Computed values

Calculations on trigonal GST-147 (+2.4% equibiaxial strain in (0001)) with rev-vdW-DF2 (remark: doubtful: the gap is so narrow that the bands may be crossed or inverted) yield a calculated smallest direct gap of 0.035 eV.
With MACE-MPA-0+D3(BJ) (machine-learned potential), we obtain for Hf2TiO6 in P-3m1 a mean atomic volume of 10.2 Å³ per atom.
With PBE+U, we obtain for V5BO9 in Cmc21 a formation enthalpy of -2.54 eV per atom.
Calculations on PNbS4 in I-4 (+2% equibiaxial strain in (001)) with SevenNet-l3i5 (machine-learned potential) yield a minimum optical phonon frequency ω_min at the Γ point (imaginary modes negative) of 67.52 cm-1.
Calculations on BaSrRu2O6 in Imm2 (+1.5% uniaxial strain along [010]) with DFT (PBEsol) yield a distance from O to its farthest first-shell neighbor of 2.020 Å and a strain averaged over the two transverse directions of -0.381 %.
In the lab, HgS (phase not stated) shows a density of 8.1 g/cm³. With DFT (PBE), we obtain for wurtzite mercury sulfide a crystallographic density D_x of 7.155 g/cm³, a mean nearest-neighbour (NN) spacing of 2.594 Å, an a-axis length of 4.244 Å, a length of lattice vector c of 6.925 Å and a mean distance between the mercury site and the 4 closest atoms of 2.598 Å.
With PBE0, we obtain for Ga3Al2NP4 in R3m a calculated smallest direct gap of 1.065 eV.
With DFT (PBEsol), we obtain for an atomically thin sheet of CdCl2 (cadmium chloride) (uniaxial strain of +2% in the sheet plane, transverse to the shortest primitive vector) a minimum optical phonon frequency ω_min at the Γ point (imaginary modes negative) of 123.0 cm-1.
Calculations on Ti2CS2 in I4/mmm (-1% equibiaxial strain in (001)) with LDA (VWN) (remark: doubtful) yield a N(E) within ~0.2 eV of E_F of 0.266 states/eV per atom.
Calculations on Ru2SiO in P-6m2 with DFT (PBEsol) yield a mean atomic volume of 11.7 Å³ per atom.
With DFT (LDA), we obtain for ordered CrSe0.5Te0.5 in P4mm (keeping the Mn2SeTe lattice) a N(E) within ~0.2 eV of E_F of 0.829 states/eV per atom, a mean Fermi speed of 2.232 10⁵ m/s, a spin polarization near the Fermi level of 53.15 % and a largest on-site spin moment of 0.384 μB.
Calculations on CoNiSn2 in Pmm2 (uniaxial [100] strain of +2.4%, laterally clamped) with rVV10 yield a calculated bandgap of 0.00 eV.